r²SCAN run on Ca₂MgHgP₄ (space group I4̄m2, tetragonal) finished: density = 4.282 g/cm3, mean nearest-neighbor separation = 2.756 Å, a-axis lattice constant = 3.947 Å, cell length c = 21.35 Å, mean first-shell distance at the P site = 2.802 Å
r²SCAN run on Ca₂Au₂AsSb (space group P3m1, trigonal), (0001) biaxial strain, ε = +2% finished: strain component in the direction normal to (0001) = -1.586 %
r2SCAN0 run on Hf3PtSe8 (space group P-1), P-1 order finished: calculated band-gap energy = 1.55 eV
r²SCAN run on Sr₃Hf₂Se₇ (space group I4/mmm, tetragonal) finished: m_e* = 0.23 m₀
HSE06 run on PdRuF₆ (space group P312, trigonal) finished: magnetic moment per atom = 0.00 μB per atom
SCAN run on In₃Ba₂SrAsSb₂ (space group Amm2, orthorhombic) finished: electronic density of states near the Fermi level (within about 0.2 eV) = 0.413 states/eV per atom
PBEsol run on scheelite-type YVO4 (space group I41/a), -4.5% uniaxial strain along [001] finished: strain energy E_s = 13.54 meV atom⁻¹, σ_uniaxial (tensile > 0) = -8.308 GPa
SCAN+rVV10 run on TeAs₂ (space group P3̄m1, trigonal), +1.5% strain applied along the [11̄00] axis finished: strain energy E_s = 1.312 meV atom⁻¹, σ_uniaxial (tensile > 0) = 1.176 GPa